First-principles data

When a monoclinic SrBi2O4(100)/cubic GeTe(110) stack is calculated with r²SCAN+rVV10 with HSE06 band edges, the valence offset (film less substrate) is -1.14 eV and the conduction offset (film less substrate) is 2.11 eV.
We ran r²SCAN+rVV10 with HSE06 band edges on a cubic La2Hf2O7(110)/cubic GaP(110) stack and found that its valence offset (film less substrate) is -2.66 eV and its conduction offset (film less substrate) is 1.04 eV.